At the HSEsol level, VPt5 (space group Cmmm) shows a total magnetic moment per atom of 0.18 μ_B/atom.